Simulation summary

With r²SCAN, we obtain for a zirconium dopant on an aluminum site in YAG (Al$_{5}$Y$_{3}$O$_{12}$) (space group Ia$\bar{3}$d, cubic) (on the 16a site with 6 O neighbours at a mean 1.92 Å) an unpaired-electron count n$_{unp}$ at a net charge of +1 of 0.0 and an unpaired-electron count n$_{unp}$ at a net charge of 0 of 1. Calculations on W on Hf's site in HfZrO4 (space group P21) (an ordered alloy) with r²SCAN (remark: the spin is unsure) yield an unpaired-electron count n$_{unp}$ at a net charge of -4 of 0.0, a W local moment for q = +1 (PAW sphere) of 0.84 μB, a W local moment for q = 0 (PAW sphere) of 1.66 μB, a W local moment for q = -1 (PAW sphere) of 2.36 μB, a W local moment for q = -2 (PAW sphere) of 1.62 μB and a W local moment for q = -3 (PAW sphere) of 0.89 μB. Calculations on interstitial Mn in ZrO2 (space group Pca21) with r²SCAN (remark: a lower state may be missing) yield an unpaired-electron count n$_{unp}$ at a net charge of +4 of 3, an unpaired-electron count n$_{unp}$ at a net charge of +1 of 2, an unpaired-electron count n$_{unp}$ at a net charge of -1 of 0.0, an unpaired-electron count n$_{unp}$ at a net charge of -2 of 1, an unpaired-electron count n$_{unp}$ at a net charge of -3 of 0.0 and a Mn local moment for q = +4 (PAW sphere) of 2.68 μB. With r²SCAN, we obtain for copper at an interstitial site in anatase TiO$_{2}$ (remark: the spin is unsure; a lower state may be missing) an unpaired-electron count n$_{unp}$ at a net charge of +3 of 0.0, an unpaired-electron count n$_{unp}$ at a net charge of +2 of 1, an unpaired-electron count n$_{unp}$ at a net charge of +1 of 0.0 and a Cu local moment for q = +2 (PAW sphere) of 0.59 μB. With r2SCAN+rVV10, we obtain for interstitial Ti in 2H-WS2 (space group P63/mmc) (remark: the spin is unsure; a lower state may be missing) an unpaired-electron count n$_{unp}$ at a net charge of +2 of 2, an unpaired-electron count n$_{unp}$ at a net charge of +1 of 3, an unpaired-electron count n$_{unp}$ at a net charge of 0 of 4, a Ti local moment for q = +2 (PAW sphere) of 1.50 μB, a Ti local moment for q = +1 (PAW sphere) of 1.79 μB and a Ti local moment for q = 0 (PAW sphere) of 1.81 μB. With r2SCAN+rVV10, we obtain for P on Se's site in γ-InSe (space group R3m) (on the 3a site with 3 In neighbours at a mean 2.65 Å) an unpaired-electron count n$_{unp}$ at a net charge of 0 of 1, an unpaired-electron count n$_{unp}$ at a net charge of -1 of 0.0 and a P local moment for q = 0 (PAW sphere) of 0.09 μB. Calculations on an oxygen dopant on an arsenic site in c-BAs with r²SCAN (remark: the spin is unsure) yield an unpaired-electron count n$_{unp}$ at a net charge of +1 of 0.0, an unpaired-electron count n$_{unp}$ at a net charge of 0 of 1, an unpaired-electron count n$_{unp}$ at a net charge of -1 of 2, an O local moment for q = 0 (PAW sphere) of 0.04 μB and an O local moment for q = -1 (PAW sphere) of 0.06 μB. With r²SCAN, we obtain for a palladium dopant on a carbon site in 4H-SiC (on the 2b site with 4 Si neighbours at a mean 1.88 Å) an unpaired-electron count n$_{unp}$ at a net charge of +2 of 0.0, an unpaired-electron count n$_{unp}$ at a net charge of +1 of 1, an unpaired-electron count n$_{unp}$ at a net charge of 0 of 0.0 and a Pd local moment for q = +1 (PAW sphere) of 0.04 μB.